- β-Si3N4(10-10), surface coverage 4.5 NH2 nm⁻² and 4.5 NH nm⁻², reaction N-H* + Hf(NMe2)4 → N-Hf(NMe2)3* + HNMe2 (first ligand exchange), 1.32 nm² cell: RPBE//r2SCAN+rVV10 (remark: not checked against measurements) adsorption energy before reaction (negative if bound) 1.06 eV, reaction energy (from the separated reactants to the separated products) 0.56 eV, reaction energy (from the separated reactants to the separated products, at the best site found) 0.40 eV, reaction energy (from the separated reactants to the adsorbed products, before desorption) 0.67 eV, desorption energy of the gaseous product -0.11 eV
- gas-phase DI process e⁻ + Ru(CO)3(N2) → 2e⁻ + Ru(CO)2(N2)⁺ + CO: r2SCAN-D4//ωB97X-D3(BJ) (remark: not checked against measurements) thermochemical threshold energy at 0 K 9.40 eV
- AlMe3 adsorbed on amorphous InGaZnO4 with 6.9 OH per nm², coverage 0.86 per nm², intact: r2SCAN+rVV10 (remark: not checked against measurements; one small patch, and a learned potential made the glass; the surface is metastable, as it has a lower form; at best metastable, as a reacted form is lower in r2SCAN+rVV10) adsorption energy (against half a free Al2Me6 molecule) -1.29 eV
- Ge monolayer on Si(001)-(2×1), bare except at the reaction site, reaction C(CH3)3* → H* + CH2C(CH3)2(g) (β-hydride elimination; the group's β H atom goes to a surface Ge atom that is two bonds from its site) at the two atoms of one dimer (Ge-C(CH3)3 and Ge-H), 2.36 nm² cell: transition-state theory on rev-vdW-DF2//r2SCAN+rVV10 (remark: not checked against measurements; a spin crossing wasn't calculated; a state with two lone dangling bonds may have a lower, spin-polarized form) log10 of the rate constant of crossing the barrier in s⁻¹ (400 °C) 0.9, log10 of the rate constant of crossing the barrier in s⁻¹ (600 °C) 3.8, log10 of the rate constant of crossing the barrier in s⁻¹ (800 °C) 5.6, log10 of the rate constant of crossing the barrier in s⁻¹ (1000 °C) 6.9